Relaxed structures from a DFT study of interstitial O near the interface of SiO2 on 4H-SiC(11-20)

They can include metastable forms and reference structures, such as a clean host or a free molecule. Learned potentials proposed many of the starting structures, and made any amorphous part.

A periodic cell (C80H4O58Si106), relaxed in r2SCAN:
248
Lattice="10.6618 0 0 0 10.0772 0 0.455 0.5969 26.1351" pbc="T T T"
C 8.089 2.218 0.454
Si 2.823 0.155 0.607
Si 8.126 0.373 0.628
C 2.832 2.079 0.571
C 6.469 9.53 0.634
Si 1.036 2.65 0.748
Si 6.299 2.718 0.729
Si 4.555 5.196 0.708
Si 9.935 5.309 0.741
C 4.558 7.089 0.653
C 10.06 7.183 0.727
Si 6.364 7.611 0.678
C 0.951 4.534 0.756
C 6.3 4.564 0.772
C 1.105 9.509 0.753
Si 1.18 7.665 0.888
Si 9.017 2.751 2.138
Si 0.203 0.243 2.211
Si 5.464 0.156 2.162
Si 3.702 2.668 2.18
C 3.68 4.554 2.235
C 7.187 6.932 2.224
Si 3.726 7.717 2.247
C 3.685 9.619 2.186
C 9.054 10.115 2.184
C 5.47 2.045 2.251
C 0.149 2.112 2.252
C 9.025 4.632 2.267
Si 7.18 5.121 2.298
Si 1.911 5.161 2.288
Si 9.022 7.332 2.257
C 1.988 7.029 2.368
O 8.532 8.836 2.44
Si 2.812 0.16 3.745
C 2.804 2.052 3.738
C 6.368 9.637 3.719
Si 8.12 0.321 3.772
C 8.109 2.19 3.767
Si 1.031 2.684 3.798
Si 6.325 2.694 3.803
C 1.037 4.548 3.824
C 6.314 4.554 3.831
Si 4.564 5.21 3.785
Si 9.933 5.153 3.844
C 9.953 7.015 3.823
C 4.609 7.11 3.779
Si 1.038 7.706 3.817
Si 6.39 7.726 3.75
C 1.028 9.605 3.757
Si 0.135 0.175 5.301
Si 5.463 0.165 5.282
C 0.127 2.066 5.322
C 5.453 2.054 5.328
Si 3.683 2.683 5.298
Si 9.011 2.715 5.319
C 3.684 4.575 5.322
Si 1.916 5.208 5.347
Si 7.239 5.207 5.334
C 1.924 7.104 5.35
C 7.255 7.105 5.304
Si 3.7 7.727 5.311
Si 9.025 7.732 5.299
C 3.69 9.612 5.294
C 9.018 9.636 5.267
C 9.017 4.581 5.359
Si 2.799 0.171 6.837
Si 8.133 0.172 6.832
C 2.792 2.066 6.837
C 8.125 2.065 6.85
C 4.588 7.102 6.844
Si 6.362 7.73 6.841
C 1.021 9.622 6.847
C 6.355 9.617 6.829
Si 1.015 2.691 6.865
Si 6.347 2.687 6.861
C 1.021 4.58 6.877
C 6.354 4.577 6.869
Si 4.58 5.208 6.858
Si 9.911 5.224 6.874
C 9.912 7.12 6.853
Si 1.028 7.734 6.869
C 5.459 2.066 8.399
C 10.788 2.07 8.409
Si 3.681 2.688 8.38
Si 9.013 2.693 8.393
C 3.69 4.577 8.395
C 9.021 4.583 8.401
Si 1.916 5.211 8.41
Si 7.246 5.212 8.401
C 1.919 7.108 8.402
C 7.251 7.107 8.382
Si 3.697 7.728 8.379
Si 9.025 7.735 8.39
C 3.686 9.616 8.378
C 9.015 9.623 8.378
Si 5.463 10.248 8.377
Si 10.792 10.253 8.391
C 2.788 2.062 9.91
C 8.12 2.07 9.932
Si 6.344 2.69 9.944
C 6.36 4.579 9.94
Si 4.584 5.207 9.932
Si 9.916 5.214 9.932
C 4.591 7.101 9.905
C 9.922 7.109 9.925
Si 1.032 7.734 9.936
Si 6.366 7.731 9.917
C 1.013 9.626 9.934
C 6.347 9.621 9.921
Si 2.792 10.246 9.921
Si 8.124 10.251 9.919
Si 1.014 2.693 9.955
C 1.029 4.581 9.95
Si 3.668 2.683 11.443
C 7.279 7.108 11.448
Si 3.704 7.717 11.436
C 5.445 2.07 11.489
C 10.774 2.084 11.518
Si 9.003 2.695 11.471
C 3.696 4.566 11.469
C 9.034 4.583 11.465
Si 1.93 5.214 11.486
Si 7.257 5.211 11.472
C 1.929 7.108 11.467
Si 9.05 7.739 11.465
C 3.678 9.607 11.461
C 9.007 9.626 11.458
Si 5.443 10.255 11.461
Si 10.783 10.262 11.48
C 2.736 2.039 12.924
C 4.649 7.04 12.909
C 8.084 2.052 13.003
Si 6.331 2.692 13.047
C 6.378 4.575 13.029
Si 4.597 5.163 13.014
Si 9.949 5.235 12.981
C 9.953 7.118 13.011
Si 1.073 7.747 13.019
Si 6.384 7.743 12.961
C 0.998 9.624 13.017
C 6.305 9.634 12.995
Si 2.765 10.236 12.997
Si 8.084 10.231 12.994
Si 1.018 2.729 13.071
C 1.081 4.626 13.059
Si 3.567 2.597 14.45
Si 3.857 7.684 14.408
Si 8.973 2.735 14.452
C 9.036 4.615 14.49
Si 7.285 5.304 14.508
C 2.074 7.21 14.541
C 7.261 7.165 14.509
Si 9.02 7.707 14.538
C 3.721 9.526 14.49
C 8.988 9.562 14.476
Si 10.697 10.221 14.522
C 5.355 2.043 14.575
C 10.719 2.04 14.595
C 3.723 4.502 14.6
Si 1.991 5.33 14.611
Si 5.449 10.225 14.59
H 8.495 9.941 15.379
H 2.869 2.083 15.643
O 4.758 7.265 15.745
O 0.96 5.059 15.839
O 3.059 9.482 15.817
O 6.199 9.469 15.846
O 5.471 2.697 15.89
O 6.433 5.012 15.873
Si 10.014 5.317 15.928
O 9.7 6.928 15.864
O 0.559 9.47 15.875
O 8.448 2.342 15.974
O 0.337 2.434 16.004
Si 4.986 4.289 16.001
Si 6.295 7.822 15.982
Si 1.783 8.41 15.97
Si 9.682 2.806 16.953
O 9.599 4.426 17.232
O 4.351 4.618 17.438
O 6.941 7.488 17.437
O 1.659 7.605 17.355
O 9.682 2.058 18.349
Si 7.165 8.125 18.924
Si 4.555 4.262 18.993
Si 1.736 7.78 18.956
O 8.613 8.869 18.986
O 5.857 9.063 19.148
O 3.319 8.003 19.223
O 4.034 2.777 19.268
O 6.122 4.325 19.362
O 0.64 8.91 19.365
O 3.677 10.404 19.624
O 1.397 6.458 19.838
Si 9.316 2.104 19.919
O 3.733 5.276 19.917
Si 4.406 9.01 19.857
Si 9.843 9.201 20.012
Si 3.303 1.735 20.233
O 1.717 2.016 20.233
O 7.764 2.444 20.152
O 7.19 7.083 20.152
O 9.696 0.655 20.475
Si 6.881 3.693 20.647
O 10.164 3.202 20.741
Si 2.457 5.693 20.808
Si 0.989 2.975 21.312
O 7.749 4.863 21.329
O 1.728 4.404 21.434
O 9.738 8.395 21.401
O 4.607 8.639 21.416
Si 7.175 6.344 21.592
O 5.816 3.236 21.749
O 3.719 1.781 21.791
O 3.016 6.612 22.023
O 5.654 6.338 22.162
Si 4.414 7.358 22.385
Si 4.998 2.205 22.661
O 8.1 7.011 22.738
O 1.014 2.277 22.785
Si 8.988 8.356 22.824
O 5.885 0.914 22.996
O 8.004 9.597 23.122
Si 7.187 0.664 23.919
O 8.052 2.045 23.925
O 4.421 7.882 23.909
O 4.532 2.914 24.022
O 10.039 3.777 24.009
O 10.116 8.277 23.989
Si 0.85 3.124 24.152
O 2.215 4.013 24.333
O 7.574 4.604 24.372
Si 8.624 3.352 24.7
Si 3.634 3.671 25.11
Si 3.974 8.352 25.376
Si 10.289 8.984 25.426
O 6.499 10.436 25.385
O 4.292 5.108 25.521
Si 7.747 5.796 25.486
O 7.457 7.42 25.463
O 0.973 9.937 25.538
O 3.886 9.993 25.463
O 9.17 10.15 25.529
O 0.747 2.458 25.633
H 5.988 2.818 25.721
O 9.359 5.626 25.668
O 2.484 7.746 25.703
H 1.93 5.553 26.033

A periodic cell (C80H4O58Si106, net moment 2 μB), relaxed in r2SCAN:
248
Lattice="10.6618 0 0 0 10.0772 0 0.455 0.5969 26.1351" pbc="T T T"
C 8.104 2.083 0.541
C 4.578 7.131 0.54
Si 2.833 0.182 0.63
C 2.844 2.096 0.592
Si 8.087 0.192 0.717
Si 4.6 5.22 0.67
C 10.176 7.221 0.672
C 1.111 9.541 0.749
Si 1.04 2.659 0.774
Si 6.317 2.659 0.792
C 0.937 4.544 0.777
C 6.33 4.537 0.805
Si 9.917 5.359 0.769
Si 1.243 7.689 0.855
C 6.435 9.518 0.936
O 7.788 7.379 1.513
Si 9.023 2.718 2.138
Si 9.267 7.878 2.124
Si 0.166 0.216 2.233
Si 3.708 2.691 2.196
C 3.699 4.586 2.221
Si 3.777 7.728 2.216
C 3.675 9.624 2.222
C 9.064 9.707 2.237
Si 5.441 0.143 2.288
C 5.457 2.029 2.312
C 0.139 2.085 2.27
C 9.004 4.617 2.258
Si 1.92 5.182 2.281
Si 7.169 5.058 2.368
C 2.023 7.052 2.351
C 7.027 6.857 2.519
C 8.13 2.08 3.736
C 9.894 7.132 3.739
Si 2.802 0.175 3.771
Si 8.139 0.186 3.783
C 2.795 2.075 3.753
Si 6.331 2.64 3.844
Si 1.014 2.701 3.807
C 1.009 4.584 3.816
Si 4.559 5.196 3.801
Si 9.89 5.22 3.79
C 4.561 7.099 3.816
Si 1.051 7.731 3.811
C 1.032 9.621 3.78
C 6.356 9.619 3.835
C 6.302 4.497 3.889
Si 6.297 7.752 3.918
Si 0.132 0.173 5.326
C 0.125 2.067 5.337
Si 3.673 2.685 5.32
Si 9.011 2.696 5.303
C 3.666 4.575 5.337
C 9.009 4.589 5.333
Si 3.66 7.727 5.337
Si 9.007 7.737 5.316
C 3.675 9.614 5.325
C 9.014 9.624 5.323
Si 5.451 0.163 5.366
C 5.443 2.04 5.372
Si 1.893 5.208 5.351
Si 7.225 5.197 5.367
C 1.888 7.104 5.359
C 7.238 7.095 5.389
Si 2.785 0.172 6.866
Si 8.121 0.173 6.866
C 2.781 2.065 6.859
C 8.119 2.07 6.854
Si 1.006 2.691 6.882
Si 6.337 2.685 6.892
C 1.008 4.579 6.886
C 6.339 4.573 6.899
Si 4.564 5.206 6.874
Si 9.896 5.213 6.872
C 4.566 7.102 6.865
C 9.897 7.109 6.858
Si 1.007 7.733 6.884
Si 6.345 7.725 6.905
C 1.009 9.62 6.872
C 6.345 9.611 6.892
C 5.448 2.064 8.429
C 10.777 2.069 8.426
Si 3.67 2.688 8.401
Si 9.003 2.693 8.404
C 3.677 4.576 8.411
C 9.01 4.582 8.407
Si 1.902 5.21 8.42
Si 7.234 5.208 8.426
C 1.904 7.106 8.412
C 7.24 7.101 8.425
Si 3.68 7.727 8.399
Si 9.012 7.731 8.404
C 3.673 9.616 8.404
C 9.006 9.62 8.404
Si 5.45 10.248 8.421
Si 10.78 10.253 8.413
C 2.776 2.061 9.929
C 8.11 2.069 9.945
Si 4.573 5.206 9.947
Si 9.907 5.213 9.939
C 4.58 7.1 9.922
C 9.913 7.108 9.936
Si 1.021 7.734 9.948
Si 6.355 7.73 9.949
Si 2.78 10.246 9.942
Si 8.114 10.25 9.943
Si 1.003 2.693 9.972
Si 6.333 2.69 9.968
C 1.019 4.58 9.961
C 6.349 4.578 9.962
C 1.003 9.625 9.954
C 6.337 9.62 9.955
Si 3.694 7.717 11.449
C 5.434 2.071 11.51
C 10.764 2.085 11.536
Si 3.658 2.684 11.461
Si 8.994 2.696 11.483
C 3.687 4.566 11.482
C 9.026 4.584 11.474
Si 1.92 5.214 11.496
Si 7.249 5.211 11.488
C 1.92 7.108 11.474
C 7.273 7.108 11.469
Si 9.042 7.74 11.478
C 3.669 9.607 11.479
C 8.999 9.626 11.478
Si 5.433 10.256 11.486
Si 10.773 10.263 11.499
C 2.726 2.04 12.941
C 4.645 7.04 12.916
C 8.076 2.053 13.014
C 6.371 4.576 13.041
Si 4.591 5.164 13.023
Si 9.944 5.237 12.988
C 9.947 7.12 13.02
Si 1.065 7.749 13.024
Si 6.378 7.745 12.975
C 0.99 9.626 13.034
C 6.299 9.636 13.015
Si 2.757 10.238 13.012
Si 8.077 10.233 13.011
Si 1.009 2.73 13.09
Si 6.322 2.694 13.064
C 1.073 4.626 13.068
Si 3.854 7.685 14.412
Si 3.558 2.601 14.466
Si 8.963 2.739 14.46
C 9.032 4.619 14.495
Si 7.284 5.308 14.514
C 2.071 7.209 14.532
C 7.258 7.167 14.517
Si 9.016 7.709 14.547
C 3.716 9.527 14.496
C 8.981 9.564 14.492
Si 10.69 10.22 14.542
C 5.347 2.047 14.592
C 10.707 2.04 14.619
C 3.718 4.506 14.607
Si 1.985 5.332 14.616
Si 5.441 10.23 14.604
H 8.487 9.938 15.398
H 2.857 2.094 15.66
O 4.754 7.267 15.748
O 0.954 5.056 15.843
O 3.05 9.483 15.818
O 5.457 2.705 15.905
O 6.436 5.013 15.877
Si 10.01 5.321 15.934
O 9.699 6.932 15.87
O 0.553 9.456 15.891
O 6.19 9.473 15.859
O 0.307 2.433 16.033
O 8.419 2.357 15.976
Si 4.984 4.301 16.001
Si 6.29 7.825 15.983
Si 1.782 8.401 15.957
Si 9.642 2.819 16.967
O 9.582 4.441 17.238
O 1.706 7.546 17.311
O 4.362 4.653 17.435
O 6.951 7.492 17.428
O 9.592 2.084 18.366
Si 1.824 7.785 18.898
Si 7.21 8.155 18.896
O 8.687 8.844 18.932
Si 4.592 4.253 18.973
O 3.414 8.016 19.127
O 5.928 9.134 19.123
O 4.045 2.768 19.203
O 0.745 8.954 19.24
O 6.166 4.283 19.326
O 3.692 10.408 19.639
O 1.47 6.487 19.805
Si 4.466 9.031 19.81
O 3.785 5.254 19.923
Si 9.951 9.187 19.917
Si 9.303 2.081 19.951
O 7.193 7.111 20.119
Si 3.307 1.757 20.194
O 1.719 2.029 20.193
O 7.759 2.412 20.277
O 9.754 0.622 20.424
Si 6.897 3.72 20.66
O 10.165 3.176 20.761
Si 2.492 5.684 20.782
Si 1.006 2.972 21.299
O 7.786 4.9 21.293
O 9.962 8.305 21.268
O 1.723 4.415 21.397
O 4.65 8.623 21.359
Si 7.226 6.387 21.563
O 3.706 1.888 21.751
O 5.782 3.393 21.767
O 3.06 6.594 21.994
O 5.727 6.384 22.189
Si 4.444 7.361 22.344
Si 5.008 2.267 22.605
O 8.208 7.071 22.643
O 5.944 0.967 22.695
Si 9.154 8.376 22.659
O 8.252 9.718 22.704
O 1.052 2.275 22.772
Si 7.19 10.552 23.59
O 4.349 7.918 23.845
O 10.2 8.344 23.902
O 4.553 2.83 24.045
O 9.977 3.594 24.027
O 7.912 1.852 24.091
Si 0.852 3.081 24.162
O 2.224 3.983 24.332
O 7.591 4.464 24.452
O 6.51 9.537 24.645
Si 8.587 3.169 24.768
Si 3.653 3.648 25.107
O 7.384 7.293 25.276
Si 3.927 8.385 25.309
Si 10.347 8.986 25.373
O 4.335 5.081 25.501
Si 7.773 5.727 25.496
O 0.957 10.029 25.534
O 3.904 10.032 25.472
O 2.458 7.777 25.627
O 9.089 9.991 25.57
O 0.767 2.464 25.662
O 9.393 5.651 25.653
H 6.006 2.731 25.789
H 1.912 5.542 26.038
Si 6.611 8.599 25.997

A periodic cell (C80H4O58Si106), relaxed in r2SCAN:
248
Lattice="10.6618 0 0 0 10.0772 0 0.455 0.5969 26.1351" pbc="T T T"
C 4.463 7.114 0.482
Si 2.78 0.155 0.641
C 2.822 2.071 0.598
C 8.08 2.07 0.564
Si 4.568 5.217 0.647
Si 8.056 0.176 0.752
Si 1.02 2.637 0.782
Si 6.318 2.705 0.815
C 0.922 4.529 0.776
C 6.331 4.6 0.816
Si 9.893 5.338 0.775
C 10.006 7.207 0.779
C 1.051 9.515 0.79
Si 1.12 7.667 0.916
C 6.409 9.421 0.981
O 6.996 7.937 1.211
Si 3.702 2.677 2.192
Si 9.018 2.718 2.159
C 3.697 4.575 2.21
Si 3.748 7.724 2.184
C 3.655 9.618 2.224
Si 5.425 0.125 2.334
Si 0.122 0.182 2.264
C 5.461 2.022 2.309
C 0.124 2.063 2.284
C 9.02 4.617 2.276
Si 1.916 5.166 2.28
Si 7.244 5.23 2.303
Si 9.137 7.781 2.334
C 9.021 9.66 2.273
C 2.002 7.037 2.362
C 7.379 7.152 2.416
Si 2.798 0.172 3.777
Si 8.133 0.196 3.807
C 2.803 2.069 3.756
C 8.139 2.089 3.752
Si 1.022 2.686 3.812
Si 6.359 2.689 3.819
C 1.033 4.565 3.824
C 6.359 4.586 3.825
Si 4.585 5.211 3.771
Si 9.927 5.208 3.819
C 4.62 7.112 3.755
C 9.981 7.106 3.848
Si 1.083 7.721 3.849
C 1.033 9.613 3.8
Si 6.377 7.75 3.881
C 6.357 9.622 3.86
Si 0.145 0.171 5.342
C 0.14 2.063 5.348
Si 3.695 2.693 5.311
Si 9.029 2.696 5.318
C 3.703 4.583 5.32
C 9.033 4.582 5.348
Si 1.929 5.208 5.349
Si 3.718 7.734 5.316
C 3.696 9.623 5.324
C 9.028 9.625 5.341
Si 5.469 0.181 5.37
C 5.473 2.073 5.355
Si 7.257 5.207 5.359
C 1.953 7.103 5.372
C 7.279 7.099 5.372
Si 9.053 7.735 5.358
Si 2.809 0.175 6.866
Si 8.141 0.178 6.88
C 2.808 2.07 6.855
C 8.139 2.072 6.865
Si 1.031 2.693 6.884
Si 6.362 2.695 6.889
C 1.04 4.581 6.886
C 6.369 4.581 6.89
Si 4.595 5.212 6.864
Si 9.927 5.214 6.882
C 4.607 7.108 6.854
C 9.937 7.11 6.889
Si 1.05 7.733 6.892
Si 6.379 7.733 6.893
C 1.034 9.621 6.881
C 6.365 9.622 6.895
C 5.472 2.071 8.425
C 10.803 2.073 8.43
Si 3.695 2.693 8.398
Si 9.028 2.697 8.41
C 3.707 4.582 8.404
C 9.038 4.584 8.413
Si 1.932 5.214 8.421
Si 7.263 5.215 8.421
C 1.939 7.11 8.419
C 7.271 7.109 8.418
Si 3.713 7.732 8.393
Si 9.045 7.736 8.42
C 3.699 9.621 8.404
C 9.031 9.625 8.414
Si 5.475 10.254 8.424
Si 10.806 10.256 8.42
C 2.802 2.067 9.927
C 8.135 2.074 9.949
Si 4.601 5.212 9.943
Si 9.934 5.217 9.944
C 4.61 7.106 9.917
C 9.943 7.112 9.948
Si 6.384 7.736 9.946
Si 2.806 10.251 9.942
Si 8.139 10.255 9.95
Si 1.029 2.698 9.975
Si 6.359 2.696 9.966
C 1.046 4.585 9.961
C 6.377 4.583 9.957
Si 1.051 7.738 9.953
C 1.029 9.63 9.959
C 6.363 9.625 9.956
Si 3.722 7.722 11.447
C 5.459 2.076 11.508
C 10.789 2.09 11.539
Si 3.683 2.689 11.459
Si 9.019 2.701 11.485
C 3.713 4.571 11.478
C 9.052 4.588 11.477
Si 1.947 5.218 11.497
Si 7.275 5.216 11.487
C 1.948 7.113 11.477
C 7.3 7.113 11.467
Si 9.069 7.745 11.485
C 3.694 9.612 11.478
C 9.025 9.631 11.483
Si 5.459 10.261 11.487
Si 10.799 10.268 11.503
C 2.75 2.045 12.939
C 4.671 7.045 12.913
C 8.1 2.058 13.014
C 6.396 4.581 13.04
Si 4.616 5.169 13.02
Si 9.969 5.242 12.991
C 9.972 7.125 13.026
Si 6.404 7.75 12.975
Si 1.091 7.754 13.025
C 1.015 9.631 13.037
C 6.324 9.64 13.015
Si 2.781 10.243 13.011
Si 8.101 10.238 13.015
Si 1.033 2.735 13.094
Si 6.347 2.699 13.062
C 1.098 4.631 13.069
Si 3.877 7.69 14.408
Si 3.583 2.606 14.462
Si 8.986 2.745 14.461
C 9.056 4.624 14.497
Si 7.307 5.313 14.515
C 2.096 7.214 14.531
C 7.281 7.172 14.519
C 3.741 9.532 14.494
C 9.004 9.569 14.497
Si 10.714 10.226 14.545
C 10.729 2.045 14.625
C 5.371 2.05 14.588
C 3.742 4.51 14.602
Si 2.009 5.336 14.616
Si 9.04 7.714 14.552
Si 5.465 10.234 14.602
H 8.511 9.944 15.402
H 2.881 2.099 15.657
O 4.774 7.271 15.746
O 0.977 5.058 15.843
O 3.074 9.49 15.816
O 5.482 2.707 15.9
O 6.456 5.018 15.877
Si 10.033 5.324 15.937
O 9.721 6.934 15.875
O 0.577 9.461 15.893
O 6.212 9.478 15.859
O 0.32 2.433 16.043
O 8.432 2.363 15.972
Si 5.005 4.302 15.998
Si 6.309 7.83 15.984
Si 1.807 8.407 15.955
Si 9.65 2.822 16.971
O 9.603 4.444 17.241
O 1.725 7.548 17.304
O 4.37 4.64 17.428
O 6.957 7.498 17.433
O 9.57 2.087 18.369
Si 1.819 7.76 18.895
Si 7.19 8.142 18.913
Si 4.585 4.216 18.962
O 8.675 8.806 18.986
O 5.91 9.129 19.132
O 4.047 2.724 19.175
O 3.408 7.976 19.151
O 0.737 8.925 19.243
O 6.156 4.255 19.324
O 3.648 10.375 19.636
O 1.45 6.443 19.768
Si 4.448 9.014 19.821
O 3.759 5.198 19.915
Si 9.956 9.166 19.944
Si 9.286 2.069 19.956
O 7.125 7.081 20.118
Si 3.288 1.737 20.178
O 1.704 2.03 20.178
O 7.744 2.396 20.298
O 9.754 0.611 20.416
Si 6.876 3.705 20.67
O 10.146 3.162 20.769
Si 2.467 5.652 20.759
Si 0.988 2.955 21.298
O 7.75 4.892 21.308
O 10.01 8.312 21.313
O 1.695 4.4 21.405
O 4.632 8.619 21.374
Si 7.186 6.38 21.572
O 3.687 1.872 21.734
O 5.748 3.394 21.77
O 3.03 6.579 21.954
O 5.698 6.393 22.232
Si 4.396 7.353 22.347
O 5.946 0.959 22.638
Si 4.99 2.245 22.592
O 8.199 7.071 22.611
Si 9.152 8.366 22.676
O 8.273 9.725 22.688
O 1.036 2.248 22.769
Si 7.167 10.52 23.556
O 4.195 7.893 23.843
O 4.536 2.771 24.048
O 9.952 3.543 24.036
O 10.134 8.302 23.97
O 7.857 1.815 24.119
Si 0.835 3.045 24.165
O 2.21 3.946 24.33
O 7.569 4.411 24.454
O 6.459 9.459 24.538
Si 8.562 3.121 24.779
Si 3.639 3.604 25.104
O 7.28 7.218 25.16
Si 3.765 8.35 25.307
Si 10.251 8.96 25.439
O 4.333 5.034 25.489
Si 7.742 5.702 25.453
O 3.795 9.999 25.463
O 0.871 9.996 25.592
O 9.022 10.003 25.578
O 0.755 2.437 25.668
O 9.362 5.636 25.656
O 2.291 7.757 25.654
H 5.995 2.814 25.804
Si 6.496 8.532 25.893
H 1.902 5.511 26.033

A periodic cell (C80H4O58Si106, charge +2), relaxed in r2SCAN:
248
Lattice="10.6618 0 0 0 10.0772 0 0.455 0.5969 26.1351" pbc="T T T"
C 4.491 7.077 0.477
Si 2.788 0.146 0.611
C 8.045 1.953 0.557
C 2.831 2.052 0.582
Si 4.568 5.178 0.634
Si 9.943 5.283 0.733
C 10.085 7.157 0.701
Si 8.089 0.06 0.794
Si 1.032 2.605 0.76
Si 6.305 2.651 0.777
C 0.956 4.496 0.761
C 6.349 4.563 0.781
C 1.058 9.492 0.761
Si 1.18 7.645 0.858
C 6.557 8.946 1.309
O 7.651 6.889 1.924
Si 9.025 2.649 2.153
Si 3.695 2.66 2.181
C 3.71 4.563 2.201
C 9.051 4.565 2.236
Si 3.736 7.71 2.179
Si 9.3 7.748 2.222
C 6.81 7.949 2.248
C 3.669 9.605 2.196
Si 0.158 0.161 2.261
C 0.129 2.033 2.267
C 5.465 2.004 2.284
Si 1.924 5.146 2.271
Si 7.289 5.061 2.259
C 2.002 7.022 2.336
C 9.041 9.595 2.301
Si 5.424 0.121 2.37
C 2.803 2.067 3.745
C 8.141 2.081 3.743
Si 2.804 0.175 3.782
Si 1.02 2.675 3.81
Si 6.356 2.679 3.813
C 1.034 4.557 3.808
C 6.369 4.62 3.788
Si 4.574 5.217 3.769
Si 9.929 5.175 3.81
C 4.558 7.12 3.774
C 9.938 7.081 3.792
Si 1.079 7.713 3.829
C 1.042 9.601 3.792
Si 8.13 0.198 3.85
C 6.313 9.739 3.941
Si 6.222 7.896 4
C 0.135 2.067 5.339
Si 3.676 2.716 5.32
Si 9.025 2.7 5.328
C 3.695 4.601 5.309
C 9.022 4.592 5.331
C 7.254 7.128 5.32
Si 9.033 7.747 5.342
Si 3.666 7.752 5.348
C 3.681 9.642 5.332
C 9.026 9.629 5.344
Si 0.145 0.176 5.351
Si 5.433 0.254 5.441
C 5.457 2.13 5.361
Si 1.916 5.21 5.352
Si 7.251 5.229 5.351
C 1.911 7.106 5.361
C 4.585 7.125 6.85
Si 2.788 0.192 6.886
Si 8.131 0.193 6.9
C 2.796 2.086 6.852
C 8.129 2.086 6.858
Si 1.02 2.702 6.894
Si 6.356 2.728 6.905
C 1.027 4.589 6.877
C 6.362 4.612 6.874
Si 4.581 5.229 6.872
Si 9.916 5.222 6.885
C 9.909 7.118 6.864
Si 1.022 7.743 6.9
Si 6.355 7.758 6.905
C 1.019 9.63 6.881
C 6.351 9.646 6.91
C 5.462 2.09 8.423
C 10.791 2.084 8.426
Si 3.684 2.709 8.409
Si 9.018 2.709 8.421
C 3.695 4.597 8.398
C 9.026 4.597 8.405
Si 1.919 5.225 8.428
Si 7.253 5.233 8.427
C 1.919 7.121 8.411
C 7.255 7.126 8.405
Si 3.693 7.749 8.408
Si 9.028 7.75 8.422
C 3.685 9.637 8.407
C 9.018 9.636 8.415
Si 10.792 10.268 8.434
Si 5.461 0.196 8.451
C 2.791 2.079 9.926
C 8.123 2.085 9.947
C 4.594 7.118 9.915
C 9.926 7.122 9.939
Si 1.018 2.709 9.984
Si 6.349 2.71 9.978
C 1.033 4.595 9.957
C 6.365 4.598 9.951
Si 4.588 5.225 9.951
Si 9.922 5.228 9.951
Si 1.034 7.749 9.96
Si 6.367 7.75 9.954
C 1.016 9.64 9.959
C 6.349 9.638 9.964
Si 2.791 10.264 9.958
Si 8.126 10.268 9.964
C 5.448 2.087 11.509
C 10.778 2.099 11.536
Si 3.672 2.7 11.468
Si 9.009 2.711 11.495
C 3.7 4.582 11.476
C 9.039 4.598 11.475
Si 1.934 5.228 11.504
Si 7.263 5.227 11.493
C 1.933 7.122 11.474
C 7.285 7.123 11.463
Si 3.706 7.733 11.456
Si 9.054 7.754 11.491
C 3.681 9.623 11.482
C 9.012 9.64 11.486
Si 5.445 10.273 11.503
Si 10.785 10.278 11.513
C 2.739 2.053 12.94
C 4.657 7.054 12.914
C 8.089 2.066 13.017
C 6.384 4.588 13.038
Si 4.603 5.178 13.027
Si 9.956 5.249 12.998
C 9.958 7.132 13.025
Si 1.075 7.762 13.032
Si 6.389 7.759 12.98
C 1.002 9.638 13.039
C 6.31 9.649 13.023
Si 8.088 10.246 13.026
Si 2.767 10.252 13.023
Si 1.022 2.743 13.099
Si 6.337 2.707 13.072
C 1.085 4.638 13.068
Si 3.861 7.696 14.414
Si 3.571 2.611 14.469
Si 8.977 2.749 14.469
C 9.043 4.627 14.501
Si 7.295 5.317 14.519
C 2.081 7.219 14.533
C 7.268 7.176 14.517
C 3.727 9.538 14.505
C 8.992 9.575 14.502
C 5.36 2.056 14.597
C 10.722 2.051 14.623
C 3.728 4.516 14.603
Si 1.996 5.342 14.621
Si 9.026 7.719 14.559
Si 5.453 10.239 14.62
Si 10.701 10.232 14.552
H 8.498 9.949 15.407
H 2.863 2.102 15.659
O 4.759 7.267 15.745
O 0.965 5.061 15.845
O 3.062 9.487 15.827
O 5.462 2.716 15.908
O 6.441 5.022 15.878
Si 10.021 5.324 15.946
O 9.707 6.936 15.878
O 0.565 9.466 15.897
O 6.2 9.472 15.869
O 0.324 2.439 16.035
O 8.433 2.359 15.981
Si 4.989 4.312 16.001
Si 6.294 7.824 15.986
Si 1.791 8.408 15.964
Si 9.66 2.816 16.973
O 9.599 4.436 17.249
O 1.7 7.546 17.312
O 4.349 4.654 17.431
O 6.941 7.47 17.432
O 9.615 2.06 18.366
Si 1.807 7.744 18.902
Si 7.193 8.124 18.899
O 8.672 8.804 18.945
Si 4.557 4.205 18.956
O 5.909 9.102 19.132
O 4.029 2.706 19.152
O 3.4 7.948 19.151
O 6.126 4.242 19.332
O 0.734 8.911 19.276
O 3.644 10.351 19.645
O 1.439 6.436 19.793
Si 4.444 8.987 19.805
Si 9.284 2.034 19.939
O 3.74 5.163 19.943
Si 9.932 9.146 19.926
O 7.174 7.084 20.135
Si 3.27 1.72 20.151
O 1.686 2.017 20.163
O 7.731 2.351 20.243
O 9.723 0.578 20.443
Si 6.875 3.656 20.638
O 10.119 3.124 20.789
Si 2.448 5.631 20.776
Si 0.972 2.935 21.284
O 7.762 4.836 21.279
O 9.92 8.265 21.288
O 1.664 4.385 21.428
O 4.639 8.58 21.36
Si 7.201 6.318 21.548
O 3.665 1.871 21.715
O 5.799 3.314 21.785
O 3.029 6.544 21.989
O 5.708 6.332 22.205
Si 4.417 7.305 22.312
Si 4.966 2.206 22.573
O 5.863 0.875 22.702
O 8.194 6.954 22.666
Si 9.105 8.281 22.66
O 1.036 2.216 22.762
O 8.143 9.58 22.765
Si 7.119 10.501 23.581
O 4.321 7.872 23.831
O 10.138 8.276 23.928
O 4.53 2.748 24.038
O 9.958 3.524 24.042
O 7.883 1.781 24.054
Si 0.842 3.019 24.141
O 2.203 3.936 24.331
O 7.577 4.381 24.451
Si 8.566 3.072 24.733
O 6.448 9.643 24.8
Si 3.636 3.586 25.075
O 7.413 7.266 25.268
Si 3.814 8.331 25.26
Si 7.787 5.673 25.432
Si 10.278 8.922 25.381
O 4.344 5.01 25.477
O 3.816 9.974 25.452
O 9.397 5.594 25.629
O 2.344 7.733 25.602
O 8.998 9.911 25.612
O 0.864 9.985 25.567
O 0.757 2.412 25.655
H 5.981 2.779 25.762
Si 6.503 8.477 25.904
H 1.94 5.473 26.019
